First-principles data

Compound; Space group; System; Theory; Remark; Result; observed
BaO₄IBr; Aea2, #41; -; GGA-PBEsol; -; "average ε∞ 4.059; isotropically averaged refractive index n(λ → ∞) 2.015"; -
Rb₂MgZn₂Se₄; C2/m, #12; -; r2SCAN+D4; -; "average ε∞ 4.714; isotropically averaged refractive index n(λ → ∞) 2.171"; -
YInSe₃; R3c, #161; -; GGA-PBEsol; doubtful; "average ε∞ 10.03; isotropically averaged refractive index n(λ → ∞) 3.167"; -
CsKRb2Br4F4; Amm2; -; GAM; -; "average ε∞ 2.758; isotropically averaged refractive index n(λ → ∞) 1.661"; -
delafossite LaCuO₂; R3̄m, #166; -; GGA-PBEsol; -; "average ε∞ 4.965; isotropically averaged refractive index n(λ → ∞) 2.228; ne − no -0.115"; -
La₂Bi₂O₄SeS; Pm, #6; -; GGA-PBEsol; -; "average ε∞ 7.063; isotropically averaged refractive index n(λ → ∞) 2.658"; -
BeZn₃S₄; P4̄3m, #215; -; r2SCAN+D4; -; "average ε∞ 5.325; isotropically averaged refractive index n(λ → ∞) 2.308; ne − no 0.000"; -
K₂SiF₂Cl₄; C2/m, #12; -; GGA-PBEsol; -; "average ε∞ 2.497; isotropically averaged refractive index n(λ → ∞) 1.580"; -
CdSiF6; R-3; -; HLE16; -; "average ε∞ 1.857; isotropically averaged refractive index n(λ → ∞) 1.363; ne − no 0.007"; -
ZnCd3Te4; Amm2; -; r²SCAN; -; "average ε∞ 7.102; isotropically averaged refractive index n(λ → ∞) 2.665"; -
BaSrMgAs₂; Cm, #8; -; GGA-PBEsol; doubtful; "average ε∞ 9.294; isotropically averaged refractive index n(λ → ∞) 3.049"; -
Rb₂YScSe₃S; Pm, #6; -; GGA-PBEsol; -; "average ε∞ 5.997; isotropically averaged refractive index n(λ → ∞) 2.449"; -
Cs3RbPd2Te4; C2; -; r2SCAN+D3(BJ)-ATM; doubtful; "average ε∞ 6.514; isotropically averaged refractive index n(λ → ∞) 2.552"; -
SrMg₄O₅; C2/m, #12; -; r²SCAN; -; "average ε∞ 3.219; isotropically averaged refractive index n(λ → ∞) 1.794"; -
LiAgTa₂O₆; R3, #146; -; r2SCAN+D3(BJ)-ATM; -; "average ε∞ 5.186; isotropically averaged refractive index n(λ → ∞) 2.277; ne − no -0.020"; -
orthorhombic BaSi₂; Pnma, #62; [010] axis strained uniaxially by -3%; r²SCAN; doubtful; "average ε∞ 10.37; isotropically averaged refractive index n(λ → ∞) 3.220"; -
SbNbO₄; P2₁/c, #14; -; r2SCAN+D3(BJ)-ATM; -; "average ε∞ 5.220; isotropically averaged refractive index n(λ → ∞) 2.285"; SbNbO4 (stibiocolumbite, Pna21): refractive index 2.3977 (single crystal, at 589 nm, least principal value)
BeZnTe₂; Cm, #8; -; GGA-PBEsol; -; "average ε∞ 8.263; isotropically averaged refractive index n(λ → ∞) 2.874"; -
Zn3TeS2; I212121; +3% biaxial strain in the (001) plane, other dimensions held; GGA-PBEsol; doubtful; "average ε∞ 10.21; isotropically averaged refractive index n(λ → ∞) 3.196"; -
LiScAlBiO₆; R3, #146; uniaxial [11̄00] strain of +3%, laterally clamped; GGA-PBEsol; doubtful; "average ε∞ 5.365; isotropically averaged refractive index n(λ → ∞) 2.316"; -
Sr₂ZrPdO₆; Fm3̄m, #225; -; r2SCAN+D3(BJ); -; "average ε∞ 5.758; isotropically averaged refractive index n(λ → ∞) 2.400; ne − no 0.000"; -
Zn₄SiGeO₈; F4̄3m, #216; -; PBEsol+U; -; "average ε∞ 3.993; isotropically averaged refractive index n(λ → ∞) 1.998; ne − no 0.000"; -
YSc2In2N5; Cm; +4.5% biaxial strain in the (001) plane, other dimensions held; r²SCAN; -; "average ε∞ 8.891; isotropically averaged refractive index n(λ → ∞) 2.982"; -
Cs₂H₂FCl₃; Fmm2, #42; [100] axis strained uniaxially by +1.2%; GGA-PBEsol; -; "average ε∞ 2.436; isotropically averaged refractive index n(λ → ∞) 1.561"; -
InPO₄; Cmcm, #63; fixed BiPO₄ cell; GGA-PBEsol; doubtful; "average ε∞ 4.122; isotropically averaged refractive index n(λ → ∞) 2.030"; unstrained InPO4 (orthorhombic, Cmcm): refractive index 1.623 (greatest principal value)
ZnAt₂; I4̄2d, #122; -; r²SCAN; -; "average ε∞ 4.828; isotropically averaged refractive index n(λ → ∞) 2.197; ne − no 0.058"; -
Ca₂MgSbAs; Cmc2₁, #36; -; GGA-PBEsol; doubtful; "average ε∞ 10.60; lattice thermal conductivity at 300 K, averaged over x, y and z 1.446 W/(m K); mean κ_lat of the monoisotopic crystal at T = 300 K 1.461 W/(m K); isotropically averaged refractive index n(λ → ∞) 3.256"; -
MgCdZn2Te4; P-42m; -; r²SCAN; -; "average ε∞ 6.946; isotropically averaged refractive index n(λ → ∞) 2.635"; -
Na₂PdSe₂; Cmc2₁, #36; -; GGA-PBEsol; doubtful; "average ε∞ 8.569; isotropically averaged refractive index n(λ → ∞) 2.927"; -
MgHg₂Zn₃S₆; Cm, #8; -; GGA-PBEsol; doubtful; "average ε∞ 6.699; isotropically averaged refractive index n(λ → ∞) 2.588"; -
Mg₂Cd₃ZnO₆; C2, #5; -; r2SCAN+D3(BJ); -; "average ε∞ 3.473; isotropically averaged refractive index n(λ → ∞) 1.864"; -
AgCd₂AlSe₄; I4̄2m, #121; -; GGA-PBEsol; doubtful; "average ε∞ 7.706; lattice thermal conductivity at 300 K, averaged over x, y and z 2.323 W/(m K); κL perpendicular to c at 300 K 2.360 W/(m K); phonon thermal conductivity along the c-axis at 300 K 2.249 W/(m K); mean κ_lat of the monoisotopic crystal at T = 300 K 2.336 W/(m K); isotropically averaged refractive index n(λ → ∞) 2.776"; -